Computed values

## SnGeSi4 (010) surface (Imm2, no. 44), H-passivated thin film, t = 8.0 Å
HSE06@PBE results
computed smallest direct gap: 1.508 eV

## L12 Ni3Fe (Pm-3m), (111) surface, 4.0 Å film
DFT-LDA results
magnetic moment: 1.16 μB per atom

## CoPt2Ni2 (Imm2), (010) surface, 5.4 Å film
r2SCAN meta-GGA results
magnetic moment: 0.89 μB per atom

## Tl3AsSe3 (R3m, no. 160), neutral Se vacancy defect, 28-atom host supercell, chemical potentials taken from the elemental phases
r2SCAN meta-GGA results
formation energy: 1.59 eV